Calculated properties

Compound  Case  Method  Remark  Electronic contribution to the reaction energy [eV]  Δ$_{r}$G at 200 °C, p$_{i}$ = 1 bar for every gas [eV]  Δ$_{r}$G at 300 °C, p$_{i}$ = 1 bar for every gas [eV]  Δ$_{r}$G at 400 °C, p$_{i}$ = 1 bar for every gas [eV]
reaction ZrCpCl3(g) + Si2H6(g) → ZrSi2(s) + CpH(g) + H2(g) + 3 HCl(g)  -  optB88-vdW//rev-vdW-DF2  this method missed its lab check, putting depositions too far uphill  3.58  1.90  1.57  1.24
reaction Ru(acac)3(g) + 45/16 Al(CH3)3(g) → Ru(s) + 45/16 Al(acac)(CH3)2(g) + 3/8 CHCCHCO(g) + 9/4 CH4(g)  acac: acetylacetonate  RPBE//rev-vdW-DF2  this method missed its lab check, putting depositions too far uphill  -6.30  -7.07  -7.23  -7.39
reaction NiCp(NO)(g) + 23/2 O3(g) → Ni(s) + 5 CO2(g) + 1/2 N2(g) + 23/2 O2(g) + 5/2 H2O(g)  -  r2SCAN+rVV10//rev-vdW-DF2  this method missed its lab check, putting depositions too far uphill  -47.10  -51.68  -52.68  -53.66
reaction of 5 TiI4(g) with 23 SiH3N(CH3)2(g) to give Ti5Si3(s), 23 CH3NCH2(g), 20 SiH3I(g) and 16 H2(g)  -  optB88-vdW//rev-vdW-DF2  this method missed its lab check, putting depositions too far uphill  37.90  13.32  9.14  4.94
the reaction 7 Al(CH3CH(CH2)CH3)3(g) + 2 Ni(acac)2(g) → Ni2Al3(s) + 4 Al(CH3CH(CH2)CH3)2(acac)(g) + 13 CH3C(CH2)CH3(g) + 13/2 H2(g)  acac: acetylacetonate  RPBE//rev-vdW-DF2  this method missed its lab check, putting depositions too far uphill  -4.78  -16.46  -18.52  -20.59
reaction 3 MoF6(g) + 7 SiH3CH3(g) → Mo3Si(s) + 6 SiF3CH3(g) + 21/2 H2(g) + CH3(g)  -  optB88-vdW//rev-vdW-DF2  this method missed its lab check, putting depositions too far uphill  -18.99  -23.25  -24.06  -24.89
the reaction Pt(MeCp)(CH3)3(g) + 3/8 CH3OH(g) → Pt(s) + cyclo[C(CH2)CHCHCHCH](g) + 3/2 C2H2(g) + 3/8 CO(g) + 17/4 H2(g)  -  rev-vdW-DF2  this method missed its lab check, putting depositions too far uphill  5.40  0.90  0.17  -0.58
MoSi$_{2}$(s) formation via MoF$_{5}$(g) + 13/2 Si$_{2}$Cl$_{6}$(g) → MoSi$_{2}$(s) + 39/4 SiCl$_{4}$(g) + 5/4 SiF$_{4}$(g)  -  optB88-vdW//rev-vdW-DF2  this method missed its lab check, putting depositions too far uphill  -6.87  -8.43  -8.71  -8.97
reaction Cu(hfac)(vtms)(g) + 1/2 AlH3(N(CH3)3)(g) → Cu(s) + 1/2 AlH2(hfac)(g) + 1/2 Hhfac(g) + vtms(g) + 1/2 N(CH3)3(g)  Hhfac: hexafluoroacetylacetone (enol), hfac: hexafluoroacetylacetonate, vtms: vinyltrimethylsilane, SiC5H12  rev-vdW-DF2  this method missed its lab check, putting depositions too far uphill  -0.50  -1.36  -1.53  -1.70
the reaction 1/2 [ScI3]2(g) + 5/2 SiH3CH3(g) → ScSi(s) + 3/2 SiI2(g) + 5/2 H2(g) + 5/2 CH4(g)  -  rev-vdW-DF2  this method missed its lab check, putting depositions too far uphill  2.27  0.29  -0.10  -0.50
the reaction 13 Al(CH3)3(g) + 5/2 [NiCl2]2(g) → Ni5Al3(s) + 10 Al(CH3)2Cl(g) + 19 CH3(g)  -  RPBE//rev-vdW-DF2  this method missed its lab check, putting depositions too far uphill  12.70  3.18  1.51  -0.13
reaction WOF4(g) + 2 NH3(g) → W(s) + N2(g) + H2O(g) + 4 HF(g)  -  rev-vdW-DF2  this method missed its lab check, putting depositions too far uphill  3.76  1.64  1.24  0.84
reaction of Ti(CH$_{3}$)Cl$_{3}$(g) with 4 SiH$_{2}$Cl$_{2}$(g) to give TiSi$_{2}$(s), 2 SiCl$_{2}$(g), CH$_{4}$(g) and 7 HCl(g)  -  RPBE//rev-vdW-DF2  this method missed its lab check, putting depositions too far uphill  6.79  3.70  3.09  2.48
reaction Co(CO)3(NO)(g) + 2 SiH3N(CH3)2(g) → CoSi2(s) + HN(CH3)2(g) + HCN(g) + 4 CO(g) + 7/2 H2(g) + NH3(g)  -  rev-vdW-DF2  this method missed its lab check, putting depositions too far uphill  2.47  -2.69  -3.65  -4.61
reaction of TaBr$_{5}$(g) with 9/2 SiH$_{2}$Cl$_{2}$(g) to give TaSi$_{2}$(s), 5/2 SiBr$_{2}$(g) and 9 HCl(g)  -  r2SCAN+rVV10//rev-vdW-DF2  this method missed its lab check, putting depositions too far uphill  9.97  5.88  5.09  4.29
reaction 2 Ni(Me-amd)2(g) + SiH3CH3(g) → Ni2Si(s) + 4 CH3NC(CH3)NCH2(g) + 7/2 H2(g) + CH3(g)  Me-amd: N,N'-dimethylacetamidinate  r2SCAN+rVV10//rev-vdW-DF2  this method missed its lab check, putting depositions too far uphill  4.59  0.13  -0.63  -1.40
the reaction Rh(CH2CHCH2)(CO)2(g) + 21/4 O2(g) → Rh(s) + 5 CO2(g) + 5/2 H2O(g)  -  RPBE//rev-vdW-DF2  this method missed its lab check, putting depositions too far uphill  -22.41  -22.64  -22.72  -22.81
reaction TaI5(g) + (CH3)3CNH2(g) → TaN(s) + 1/4 CH3C(CH2)CH3(g) + CH2CCH2(g) + 5 HI(g)  -  rev-vdW-DF2  this method missed its lab check, putting depositions too far uphill  4.50  0.88  0.29  -0.30
reaction 5 MoO2Cl2(g) + 18 SiH3N(CH3)2(g) → Mo5Si3(s) + 18 HN(CH3)2(g) + 5 SiCl2(g) + 10 SiO(g) + 18 H2(g)  -  rev-vdW-DF2  this method missed its lab check, putting depositions too far uphill  15.83  -1.27  -4.80  -8.30
reaction HfI4(g) + 3/2 (CH3)3CNH2(g) → HfN(s) + CH3C(CH2)CH3(g) + 1/2 CH3C(CH3)NH(g) + 1/2 CH3I(g) + 7/2 HI(g)  -  r2SCAN+rVV10//rev-vdW-DF2  this method missed its lab check, putting depositions too far uphill  3.80  1.22  0.81  0.39
reaction Ni(iPr-amd)2(g) + 2 SiH3CH3(g) → NiSi2(s) + 7 C2H2(g) + 4 HCN(g) + 14 H2(g)  iPr-amd: N,N'-diisopropylacetamidinate  rev-vdW-DF2  this method missed its lab check, putting depositions too far uphill  27.45  9.31  6.24  3.13
reaction Ni(Me-amd)2(g) + 2 Al(CH3)3(g) → NiAl(s) + Al(Me-amd)(CH3)2(g) + CH3NC(CH3)NCH2(g) + 1/2 H2(g) + 4 CH3(g)  Me-amd: N,N'-dimethylacetamidinate  rev-vdW-DF2  this method missed its lab check, putting depositions too far uphill  4.80  2.11  1.65  1.19
reaction 11/8 Mo5Si3(s) + MoOCl4(g) → 21/8 Mo3Si(s) + 1/2 SiO2(s) + SiCl4(g)  -  optB88-vdW//rev-vdW-DF2  this method missed its lab check, putting depositions too far uphill  -3.27  -3.03  -2.99  -2.94
reaction MoOCl$_{4}$(g) + 2 Al(CH$_{3}$)$_{3}$(g) → Mo(s) + 2 Al(CH$_{3}$)Cl$_{2}$(g) + CO(g) + 3 CH$_{4}$(g)  -  r2SCAN+rVV10//rev-vdW-DF2  this method missed its lab check, putting depositions too far uphill  -3.70  -5.38  -5.72  -6.05
reaction Co(iPr-dad)2(g) + 10 H2(g) → Co(s) + 4 HCN(g) + 12 CH4(g)  iPr-dad: 1,4-diisopropyl-1,4-diazabutadiene  optB88-vdW//rev-vdW-DF2  this method missed its lab check, putting depositions too far uphill  -3.24  -7.20  -8.16  -9.08
reaction Ti(N(CH3)2)3Cp(g) + 2 SiH3Cl(g) → TiSi(s) + 3 CH3NCH2(g) + SiCl2(g) + 5/2 C2H4(g) + 2 H2(g)  -  RPBE//rev-vdW-DF2  this method missed its lab check, putting depositions too far uphill  3.99  -0.33  -1.15  -1.98
the reaction 2 Pt(s) + SiH4(g) → Pt2Si(s) + 2 H2(g)  -  r2SCAN+rVV10//rev-vdW-DF2  not checked against measurements  -2.43  -2.93  -3.02  -3.12
net deposition reaction 6 Al(CH$_{3}$)$_{3}$(gas) + ZrI$_{4}$(gas) = ZrAl$_{2}$(solid) + 4 Al(CH$_{3}$)$_{2}$I(gas) + 10 CH$_{3}$(gas)  -  rev-vdW-DF2  this method missed its lab check, putting depositions too far uphill  17.08  11.77  10.84  9.91
reaction Ru(dmbd)(CO)3(g) + AlH(CH3)2(g) → RuAl(s) + 25/14 CHCCCH(g) + 3 CO(g) + 5 H2(g) + 6/7 CH4(g)  dmbd: 2,3-dimethylbutadiene  rev-vdW-DF2  this method missed its lab check, putting depositions too far uphill  9.81  3.19  2.05  0.91
reaction 2 MoOCl4(g) + 9/2 H2(g) + NH3(g) → Mo2N(s) + 8 HCl(g) + 2 H2O(g)  -  RPBE//rev-vdW-DF2  this method missed its lab check, putting depositions too far uphill  1.73  -0.05  -0.44  -0.81